Computed values

When an In atom (bonded to 5 O and 1 H; to 6 O without the defect; 2.23 Å from the defect) at an O vacancy holding one H (charge +1; as H on metal; the missing O was bonded to 2 In, 1 Ga and 1 Zn; nearest metals Ga at 2.0 Å, In at 2.3 Å, Zn at 2.3 Å, In at 2.4 Å and Zn at 3.3 Å) in InGaZnO₄ in the amorphous state is calculated with r²SCAN (remark: such values missed their lab check, which had only other elements; a learned potential made the glass), the ¹¹⁵In quadrupolar coupling constant C_Q is 151 MHz and the quadrupole asymmetry parameter η is 0.07.